crystal  space group  system  method  remark  result
LaO  Fm-3m  -  DFT-LDA  -  density of states N(E) averaged over approximately E<sub>F</sub> ± 0.2 eV 0.502 states/eV per atom; average electron speed at the Fermi level 6.969 10⁵ m/s
C40 VSi2  P6422  -  DFT (PBE)  -  density of states N(E) averaged over approximately E<sub>F</sub> ± 0.2 eV 0.583 states/eV per atom
Hf2 Mo1 N3  Immm, orthorhombic  at 12 GPa  DFT (PBE)  -  density of states N(E) averaged over approximately E<sub>F</sub> ± 0.2 eV 0.372 states/eV per atom
NbW3S8  -  sheet  DFT (PBEsol)  -  density of states N(E) averaged over approximately E<sub>F</sub> ± 0.2 eV 0.307 states/eV per atom
Co1 Ni1 Si1  F-43m, cubic  -  WC  -  density of states N(E) averaged over approximately E<sub>F</sub> ± 0.2 eV 1.609 states/eV per atom; average electron speed at the Fermi level 1.919 10⁵ m/s; near-E<sub>F</sub> spin polarization -67.59 %; maximum atom-resolved spin moment 1.328 Bohr magnetons
theta-TaN  -  -  DFT-LDA  -  density of states N(E) averaged over approximately E<sub>F</sub> ± 0.2 eV 0.040 states/eV per atom
Fe1 Ni1 Pt1 Re1  Pmmm, orthorhombic  -  DFT (PBEsol)  not the ground state  density of states N(E) averaged over approximately E<sub>F</sub> ± 0.2 eV 1.282 states/eV per atom; average electron speed at the Fermi level 2.533 10⁵ m/s; near-E<sub>F</sub> spin polarization 7.52 %; maximum atom-resolved spin moment 2.178 Bohr magnetons
TiTaSi2  Pmm2  -  rSCAN  -  density of states N(E) averaged over approximately E<sub>F</sub> ± 0.2 eV 0.500 states/eV per atom; average electron speed at the Fermi level 5.366 10⁵ m/s
TiWN2  R-3m  at 6 GPa  DFT (PBEsol)  -  density of states N(E) averaged over approximately E<sub>F</sub> ± 0.2 eV 0.503 states/eV per atom; average electron speed at the Fermi level 6.238 10⁵ m/s
GaAl  R-3m  -  LDA+SOC  -  density of states N(E) averaged over approximately E<sub>F</sub> ± 0.2 eV 0.410 states/eV per atom; average electron speed at the Fermi level 13.72 10⁵ m/s
O3 Sn1 Zr2  P-6m2, hexagonal  on the lattice of Zr2PbO3  DFT (PBEsol)  -  density of states N(E) averaged over approximately E<sub>F</sub> ± 0.2 eV 0.573 states/eV per atom
BaCaNb2O6  P4/mmm  on the lattice of SrCaNb2O6  WC  -  density of states N(E) averaged over approximately E<sub>F</sub> ± 0.2 eV 0.230 states/eV per atom
PdAsSe  Immm  at 20 GPa  PBE+D3(BJ)  -  density of states N(E) averaged over approximately E<sub>F</sub> ± 0.2 eV 0.452 states/eV per atom
Hf2 N5 Ti2 Zr1  I4/mmm, tetragonal  +1.5% biaxial strain in the (001) plane, other dimensions held  DFT (PBE)  -  density of states N(E) averaged over approximately E<sub>F</sub> ± 0.2 eV 0.419 states/eV per atom
Br1 Cd1 Fe1 P1  -  freestanding sheet  DFT (PBEsol)  not the ground state  density of states N(E) averaged over approximately E<sub>F</sub> ± 0.2 eV 0.465 states/eV per atom; near-E<sub>F</sub> spin polarization -55.81 %; maximum atom-resolved spin moment 2.601 Bohr magnetons
Ag3 Hg1  Pm-3m, cubic  on the lattice of HgTi3  DFT-LDA  -  density of states N(E) averaged over approximately E<sub>F</sub> ± 0.2 eV 0.247 states/eV per atom; average electron speed at the Fermi level 13.37 10⁵ m/s; Voigt–Reuss–Hill shear modulus 36.09 GPa; aggregate Young's modulus Y (VRH) 100.5 GPa; elastic stiffness constant C<sub>11</sub> 179.8 GPa; elastic stiffness constant C<sub>12</sub> 143.0 GPa